Calculated properties

With r2SCAN, we obtain for a Si-for-O substitution in delafossite ScCuO2 in R-3m, no. 166 (1 of 14 replaced) a mean separation between the doped site and its nearest neighbour (NN) of 2.142 angstrom and a relative change in volume per atom of 1.541 %.

With PBEsol, we obtain for BaPbHgO2Br2 in Cm, no. 8 a θD from the mean sound velocity of 164.4 K.

Calculations on a Cd-for-In substitution (site 1 of 2) in Y9In3O2 in P-3m1, no. 164 (1 of 6 replaced) with r2SCAN yield a N(E) within ~0.4 eV of EF of 0.771 states/eV per atom.

Calculations on a (10-10)-oriented surface of Au3CuIn2Sn6 in P-3m1, no. 164 (t_film = 11.4 Å) with rev-vdW-DF2 yield a WF of 4.3 eV.

With PBEsol, we obtain for a (11-20)-oriented surface of Zr2AlC in R-3m, no. 166 (t_film = 8.2 Å) a WF of 3.1 eV.

With r2SCAN, we obtain for a substitutional Nb atom in hcp elemental silver in P63/mmc, no. 194 (dopant: Nb, 2.78%) a N(E) within ~0.4 eV of EF of 0.366 states/eV per atom.

With optB86b-vdW, we obtain for YScAgCu in P4mm a N(E) within ~0.4 eV of EF of 0.865 states/eV per atom.

Calculations on a (001)-oriented surface of BaSr4Ca8 in C2/m, no. 12 (t_film = 16.4 Å) with PBEsol yield a WF of 2.5 eV.

Calculations on a sheet of InSb5Te9 in Cm (1 layer) with r2SCAN+D3(BJ) (remark: doubtful) yield an ionization potential (IP) of 5.1 eV.

With r2SCAN, we obtain for a (10-11)-oriented surface of KSnF3 (potassium trifluorostannate(II)) in R-3, no. 148 (t_film = 16.0 Å) a surface energy γ of 0.3 J/m².

With r2SCAN+D3(BJ), we obtain for a C-for-In substitution in beta-indium(II) selenide (1 of 16 replaced) a unit-cell edge length a of 3.993 angstrom, a c-axis lattice parameter of 16.78 angstrom, an average distance from the impurity site to the 4 nearest atoms of 2.146 angstrom and a relative change in volume per atom of -2.844 %.

With HSE06, we obtain for CdAs2 (cadmium diarsenide) in P41212, no. 92 a volume of 28 Å³ per atom.

Calculations on a (100)-oriented surface of RhGa3 in P42/mnm, no. 136 (t_film = 9.7 Å) with PBEsol yield a WF of 4.4 eV.

Calculations on Ir4NbSn7 in Fd-3m (far pair) with optB88-vdW (remark: doubtful: it includes the strain energy of another functional's geometry) yield a pair interaction energy (negative = attractive) of 0.797 eV.

Calculations on Cs3K3Te2SSe3 in R3, no. 146 with SevenNet-0 (machine-learned potential) yield a G_Hill of 3.70 GPa, a Hill Young's modulus EH of 9.57 GPa, a Γ-point frequency of the computational cell's topmost phonon branch of 383.5 cm⁻¹, an enthalpy of mixing ΔH_mix from the P3m1 end members CsKTeSe and CsKSSe of 1.706 meV atom⁻¹, a polycrystalline Poisson's ratio ν (Hill average) of 0.291 and a longitudinal acoustic velocity (polycrystalline average) of 1.937 km/s.

Calculations on a neutral Pd-on-Sb antisite (9-fold site) in SrPd6Sb4 in P-6m2 (33-atom cell, from the pure elements) with r2SCAN yield a ΔEf of 1.9 eV.